Calculated properties

With LDA, we obtain for the (001) surface of Zr2Sn [Pnma] (18.2 Å film) an electron work function of 3.1 eV.
Calculations on tetragonal PdNi₄Cu₄ (100) [I4/mmm] (7.6-Å-thick slab) with HSE06 (remark: doubtful) yield an electron work function of 4.0 eV.
Calculations on tetragonal RhNi₄Cu₄ (110) [I4/mmm] (10.7-Å-thick slab) with HSE06 (remark: doubtful) yield an electron work function of 4.2 eV.
With SOGGA, we obtain for a (10-10) film of Ti3In3Al2 (about 13 Å thick (on the ordered crystal's own axes), with Ga for the outermost Al) an electron work function of 3.9 eV.
Calculations on hexagonal LuPdAl (101̄0) [P6̄2m] (12.4-Å-thick slab) with r²SCAN yield an electron work function of 3.4 eV.
With LDA, we obtain for tetragonal Ag₂ZnIn (100) [I4/mmm] (6.2-Å-thick slab) an electron work function of 4.5 eV.
With r²SCAN, we obtain for an I substitutional on Te (I_Te) (6-fold site) in a sheet of gadolinium tritelluride (1/24 substitution) (remark: doubtful) an electron work function of 5.0 eV.
Calculations on hexagonal YCuSi (112̄0) [P6₃/mmc] (8.2-Å-thick slab) with r²SCAN yield an electron work function of 3.7 eV.
Calculations on a (110)-cut slab of YInBi₂ (roughly 9 Å in thickness, outermost Y sites occupied by Sc) with PBEsol yield an electron work function of 4.0 eV.
Calculations on hexagonal NbCo (101̄0) [P6₃/mmc] (4.3-Å-thick slab) with PBEsol+SOC yield an electron work function of 4.3 eV.
Calculations on the (001) surface of rock-salt ZrN [Fm-3m] (20.5 Å film) with PBEsol yield an electron work function of 2.3 eV. As measured, ZrN (Fm-3m) has a work function of 3.9 eV.
With r²SCAN, we obtain for a (101̄0)-cut slab of MgIr₂Sn₂ (thickness t ≈ 12 Å (ordered-cell indices), Co substitution at the outermost Ir sites) (remark: doubtful) an electron work function of 4.5 eV.